DFT results

Compound; Space group; System; Method; Remark; Result; observed
rhombohedral Ag1 Al1 Se2; R3̄m, #166; -; DFT (PBEsol); -; "lowest zone-centre optic mode frequency (negative when imaginary) 50.34 cm⁻¹; orientationally averaged electronic relative permittivity ε_r,∞ 8.235; mean long-wavelength refractive index 2.870"; Ag1 Al1 Se2 (chalcopyrite, I-42d): refractive index 2.47
trigonal Hg3 Mg1 Se3 Te1; P3m1, #156; -; DFT (r2SCAN); without LO-TO splitting; highest Γ-point phonon frequency 275 cm⁻¹; -
orthorhombic Al1 Fe1; Imma, #74; at 4 GPa; PET-OMat-S (machine-learned potential); without LO-TO splitting; highest Γ-point phonon frequency 390 cm⁻¹; -
orthorhombic C1 Ge2 Si1; Pmm2, #25; +3% biaxial strain in the (001) plane; DFT (r2SCAN); -; "average DOS within approximately ±0.2 eV of the Fermi level 0.196 states/eV per atom; Fermi velocity averaged over the Fermi surface 9.109 10⁵ m/s; direction-averaged Drude plasma frequency 5.363 eV; product of resistivity and electron mean free path, averaged over directions 17.30 10⁻¹⁶ Ω m²"; -
cubic Be1 S4 Zn3; P4̄3m, #215; -; PET-OMat-S+D3(BJ) (machine-learned potential); -; "Voigt–Reuss–Hill shear modulus 39.40 GPa; E_Hill 101.7 GPa; ω_max(Γ) of the simulation cell 514.0 cm⁻¹; ΔH_mix relative to ZnS (F4̄3m) and BeS (F4̄3m) 20.36 meV atom⁻¹; Poisson's ratio (Hill) 0.291; longitudinal wave velocity of the polycrystalline aggregate 5.891 km/s"; -
Mg2Hg2SSe3; P3m1; -; DFT (r2SCAN); -; electron effective mass m* 0.09 m_0; -
gray tin (Sn); -; -; SCAN; -; average DOS within approximately ±0.2 eV of the Fermi level 0.080 states/eV per atom; -
tetragonal Hg1 K1 Na1 Te2; I4̄m2, #119; -; DFT (LDA); -; "elastic constant C44 2.33 GPa; Poisson's ratio (Hill) 0.374"; -